First-principles data

| Compound | Case | Method | Lowest Wiberg bond order from Ir to ammonia | Highest Wiberg bond order from Ir to ammonia | WBI(Ir–OH₂) |
|---|---|---|---|---|---|
| aqueous [Ir(NH3)4(H2O)2]³⁺ | octahedral, singlet | ωB97M-V/SMD//B3LYP-D4 with no outer waters | 0.44 | 0.53 | 0.30 |